We ran r2SCAN+D3(BJ) on Sn substituting for Bi (site 1 of 4) in BiBr (P-1) (1 in 16) and found that its net magnetic moment of the simulation cell (spin only) is 1 Bohr magnetons and its highest spin moment of any atom is 0.247 Bohr magnetons.

When the (010) surface of BiMnSe3 (P21/m) (5.5 Å film) is calculated with HISS (remark: doubtful: this k-mesh is coarse for a metal), the WF is 5.52 eV.

We ran r2SCAN on the (110) Sc₂HfCu surface (P4/mmm, no. 123) (t_film = 4.4 Å) and found that its electronic DOS in a window of about ±0.2 eV centered on the Fermi energy is 1.185 states/eV per atom.

We ran PBEsol on a Pd-on-Nb substitution (PdNb) in fergusonite LaNbO₄ (substituted fraction x = 1/4) and found that its calculated energy separation between the highest filled and lowest empty states is 0.176 eV.

When the (010) surface of LaY3S6 (P21/m) (7.9 Å film) is calculated with HSE06, the electron affinity χ is 3.23 eV.

We ran HSE06 on a Sn-on-In substitution (SnIn) in Sc₂InN₃ (Cmcm, no. 63) (x_Sn = 25%) and found that its calculated widest gap in the density of states around E_F is 1.701 eV and its calculated energy separation between the highest filled and lowest empty states is 0.000 eV.

When a Mg-on-Li substitution (MgLi) in LiCdPSe₄ (I-4, no. 82) (substituted fraction x = 1/5) is calculated with PET-MAD-S 1.6 (machine-learned potential), the energy of substitution is 0.12 eV.

When the (010) AgCo₂NiF₈ surface (Cmmm, no. 65) (t_film = 10.2 Å) is calculated with PBEsol (remark: not the ground state), the magnetization M is 0.75 μB per atom.

We ran HISS on the (110) MgNb₂Rh₃ surface (P4/mmm, no. 123) (t_film = 6.2 Å) and found that its calculated bandgap is 0.00 eV.

We ran MACE-MPA-0 (machine-learned potential) on Ni₂Co₈Pt (C2/m, no. 12) and found that its elastic-constant Debye temperature T_D is 484.5 K.

When the (001) Cs₃H₂F surface (Immm, no. 71) (t_film = 6.5 Å) is calculated with PBEsol, the ionization potential (IP) is 2.80 eV.

We ran r2SCAN+SOC on P substituting for C in TaMo3C2N2 (P-6m2) (1 in 8) and found that its electronic DOS in a window of about ±0.4 eV centered on the Fermi energy is 0.243 states/eV per atom.

We ran PBEsol on a neutral vacant Sb site (VSb) (5-fold site) in Sr₂Ir₄InSb₃ (P-4m2, no. 115) (40 atoms/cell) and found that its electronic DOS in a window of about ±0.4 eV centered on the Fermi energy is 0.548 states/eV per atom.

We ran PBEsol on a neutral vacant Cl site (VCl) (site 3 of 3) in Hg₂InAlCl₄ (Cm, no. 8) (32 atoms/cell) and found that its calculated widest gap in the density of states around E_F is 0.557 eV and its calculated energy separation between the highest filled and lowest empty states is 0.000 eV.

When NiAs-type TiS is calculated with HISS, the electronic DOS in a window of about ±0.4 eV centered on the Fermi energy is 0.355 states/eV per atom.

When a neutral vacant vanadium site (Va_{V}) in kagome KV₃Sb₅ (27-atom supercell, referenced to the pure elements) is calculated with MACE-MPA-0 (machine-learned potential), the E_f is 1.23 eV.